Simulation summary

With SevenNet-0 (machine-learned potential), we obtain for InSbGeTe4 (R3m) (remark: doubtful: it includes the strain energy of another functional's geometry) a formation energy of -0.21 eV per atom.

With optPBE-vdW, we obtain for a neutral vacancy on the Cd sublattice (site 1 of 2) in rhombohedral Zn₅Cd₂S₇ (R3m, rhombohedral) (42 atoms per supercell) (remark: doubtful: the moment doesn't fit the electron count, so bands are partly filled on this k-mesh) a net spin moment of the cell of 0.743 μB and a largest spin moment on one atom of 0.082 μB.

Calculations on substitutional Ge on the In site in rhombohedral Mn₂InScO₆ (R3, rhombohedral) (1 in every 4 substituted) with r2SCAN yield a substitution energy of 0.78 eV.

Calculations on a (100)-oriented surface of orthorhombic Co₂LaAsN (Cmcm, orthorhombic) (3.7 Å thin film) with HSEsol yield a largest spin moment on one atom of 1.984 μB.

With r²SCAN+D3(BJ), we obtain for a neutral vacancy on the La sublattice in trigonal PbLa₂Cl₂ (P3̄m1, trigonal) (30 atoms per supercell) a mean outward shift of the defect site's first shell of neighbours of 0.025 Å and a largest shift of a host atom of 0.167 Å.

With MS2, we obtain for orthorhombic FeLa₃O₆ (Cmc2₁, orthorhombic) (remark: doubtful: the moment doesn't fit the electron count, so bands are partly filled on this k-mesh) a largest spin moment on one atom of 1.872 μB.

With r²SCAN+SOC, we obtain for the (110) surface of La5PtZn4 (P4/mmm) (10.5 Å film) a density of states within about 0.2 eV of the Fermi level of 0.794 states/eV per atom.

With r²SCAN+rVV10, we obtain for Cl substituting for S (site 6 of 6) in MgPb3Sn2S6 (P3m1) (1 in 18) (remark: doubtful: it includes the strain energy of another functional's geometry) a substitution energy of -0.11 eV.

With mBJ, we obtain for monoclinic NbTaO₅ (C2, monoclinic) a calculated widest gap near the Fermi level of 3.634 eV and a calculated gap between filled and empty levels of 3.634 eV.

With PET-MAD-S 1.6+D3(BJ) (machine-learned potential), we obtain for monoclinic SnGeTe₂S₂ (C2, monoclinic) a formation energy of -0.28 eV per atom.

With r2SCAN, we obtain for NiAl6 (P-1) a density of 3.453 g/cm³, a mean distance to the nearest neighbour of 2.547 Å and a mean distance from Ni to its 10 nearest neighbours of 2.527 Å.

With r2SCAN, we obtain for a (112̄0)-oriented surface of rhombohedral Cu₂NiSr (R3m, rhombohedral) (6.2 Å thin film) a work function of 3.49 eV.

Calculations on a (112̄0)-oriented slab of AlB₂ (approximately 8 Å thick, with Cd on the outermost Al sites) with r2SCAN yield a work function of 4.34 eV.

With PET-OMAD-S (machine-learned potential), we obtain for hexagonal Cu₃Sc₃SiGe₂ (P6̄2m, hexagonal) an elastic constant C44 of 89.08 GPa, a Poisson's ratio (Hill average) of 0.236, a longitudinal speed of sound in a polycrystal of 5.797 km/s, a transverse speed of sound in a polycrystal of 3.406 km/s and an elastic Debye temperature of 451.3 K.

Calculations on W substituting for Ta (next to 6 Al and 6 Ta) in Ta2Al (I41/amd) (1 in 16) with r²SCAN+SOC yield a density of states within about 0.4 eV of the Fermi level of 0.492 states/eV per atom.

With HSE06, we obtain for the (11-20) surface of YZrB4 (P6/mmm) (8.0 Å film) a calculated band gap of 0.00 eV.

With HSE06, we obtain for a neutral vacancy on the Ge sublattice in tetragonal BeK₂GeTe₄ (I4̄, tetragonal) (supercell size: 32 atoms, reference: pure elements) a formation energy of 1.91 eV.

Calculations on a neutral Cu-on-In antisite in tetragonal SnInCu (P4/nmm, tetragonal) (supercell size: 24 atoms, reference: pure elements) with SevenNet-l3i5 (machine-learned potential) yield a formation energy of 0.57 eV.

With HISS, we obtain for a neutral vacancy on the Hg sublattice in a sheet of HgI₂ (24 atoms per supercell) a calculated widest gap near the Fermi level of 2.714 eV and a calculated gap between filled and empty levels of 2.714 eV.

Calculations on substitutional P on the As site in a sheet of InAsS₃ (1 in every 4 substituted) with vdW-DF3-opt2 yield an ionization potential of 6.00 eV.

With PET-MAD-S 1.6 (machine-learned potential), we obtain for Pb4MgSe3S2 (P1) a shear modulus (Hill average) of 23.28 GPa, a Young's modulus (Hill average) of 59.41 GPa, a highest zone-centre vibration of the computed cell of 227.5 cm⁻¹, an energy of mixing from Pb4MgS5 and Pb4MgSe5 in the I4 structure of 1.772 meV/atom, a Poisson's ratio (Hill average) of 0.276 and a longitudinal speed of sound in a polycrystal of 3.259 km/s.

With SOGGA, we obtain for Zn substituting for Ga (site 4 of 5) in InGa5As3Sb3 (P1) (1 in 20) (remark: doubtful) a substitution energy of 0.42 eV.

With r2SCAN, we obtain for orthorhombic Hg₂MgS₃ (Cmc2₁, orthorhombic) a mean electron effective mass of 0.15 electron masses.

Calculations on a (001)-oriented surface of orthorhombic ZnLa₂Ca (Immm, orthorhombic) (18.4 Å thin film) with PBEsol yield a density of states within about 0.2 eV of the Fermi level of 1.353 states/eV per atom.